When Li hopping between interstitial positions in orthorhombic YF3 (q = +1) is calculated with RPA+ on HSE06's orbitals (remark: this method missed its lab check), the migration barrier along [0 1 0] is 1.13 eV. We ran HSE on the (001) surface of Er2Cu2O5 (Pna21) (ending in half a plane of O over Cu, from the bulk band edges) (remark: 4f levels left out) and found that its conduction band minimum below the vacuum level is 3.18 eV. We ran r²SCAN on F on O's site next to In on Ga's site in beta-Ga2O3 (C2/m) and found that its ΔE relative to the closest pair (lowest found, q = +1, d = 3.53 Å) is -0.01 eV, its ΔE relative to the closest pair (lowest found, q = +1, d = 3.65 Å) is 0.01 eV and its ΔE relative to the closest pair (lowest found, q = +1, d = 4.4 Å) is 0.02 eV. We ran PBE0 on a complex of H in an interstitial position and an O vacancy (H_i–V_O) in tetragonal rutile SnO2 (remark: the atom fills the vacancy) and found that its pair binding energy for V_O (q = 0) + H_i (q = +1) ⇌ (V_O-H_i) (q = +1) (positive means attraction) is 0.60 eV. When an O vacancy (V_O) in C6H4N4O3Zn (P21/c) (4e site (0.29, 0.55, 0.7), in equilibrium with the decomposition products of the host) is calculated with r2SCAN+rVV10 with HSE06 band edges (remark: further charges may be stable; Its formation energy is below zero at every Fermi level, so either the crystal takes up this defect in bulk, or a competing phase that would limit it isn't listed), the energy of defect formation with the Fermi level at the gap centre is -1.69 eV. We ran r²SCAN on the cubic Zn3N2 (110) surface (Zn-terminated, with Zn2N beneath, from the bulk band edges) and found that its conduction band minimum below the vacuum level is 4.19 eV. We ran HSE on the LiHSeO3 (001) surface (P212121) (O-terminated, with Li beneath, from the bulk band edges) and found that its conduction band minimum below the vacuum level is 1.67 eV. When the Ca2GeB2O7 (100) surface (P-421m) (O-terminated, with Ca beneath, from the bulk band edges) is calculated with r²SCAN, the conduction band minimum below the vacuum level is 1.25 eV. We ran HSE on W incorporated on the Hf sublattice (W_Hf) in polar orthorhombic HfO2 (Pca21) and found that its E(3-/-) - E_VBM is 5.17 eV and its E_CBM - E(3-/-) is 0.91 eV. When the Ti2InN MAX phase (10-10) surface (terminated by 2 N, with Ti2In beneath and, on the other side, Ti2In-terminated, with Ti2In beneath) is calculated with r²SCAN, the mean surface excess energy per unit area is 1.98 J/m^2 and the average of the principal surface stresses (mean of both faces, tension positive) is 0.7 N/m. We ran r2SCAN+rVV10 with HSE06 band edges on Cl incorporated on the O sublattice (Cl_O) in C2H10As2N2O4 (C2/c) (8f (0.2, 0.1, 0.2), at equilibrium with the competing phases the host would decompose into) and found that its energy of defect formation with the Fermi level at the gap centre is 1.90 eV. We ran r2SCAN+rVV10 with HSE06 band edges on Al on Si's site in SiS2 (P21/c) (remark: further charges may be stable) and found that its no-phonon line energy for electron trapping by the defect in charge state 0 is 2.92 eV, its structural relaxation energy after a defect of charge 0 captures an electron is 0.40 eV, its avg. phonon energy (e⁻ capture at q = 0) is 53 meV, its lower limit of the Huang-Rhys parameter for electron capture at q = 0 is 7.7, its configuration-coordinate crossing-point barrier for electron capture by the 0 charge state is 3.92 eV and its vertical emission energy for radiative electron capture by the 0 state is 2.52 eV. We ran HSE on the Bi6Cr2O15 (110) surface (Ccc2) (O-terminated, with Cr, O, O, O, Bi, O and Bi beneath, from the bulk band edges) and found that its conduction band minimum below the vacuum level is 5.19 eV. We ran HSE on Al on Mg's site in Mg2HgTe3 (Cc) (site 4a at 0 0.08 0) (remark: further charges may be stable) and found that its E(-/+) - E_VBM is 2.02 eV and its E_CBM - E(-/+) is 0.06 eV. When N incorporated on the Sb sublattice (N_Sb) in Sr5Al2Sb6 (Pnma) (8d site (0.17, 0.56, 0.17), growth conditions most favorable to the defect) is calculated with r2SCAN+rVV10 with HSE06 band edges, the energy of defect formation with the Fermi level at the gap centre is 2.88 eV. We ran r²SCAN on the BaSrTa2O7 (011) surface (Immm) (terminated by a half layer of Sr, with 2 O beneath, from the bulk band edges) and found that its conduction band minimum below the vacuum level is 3.30 eV.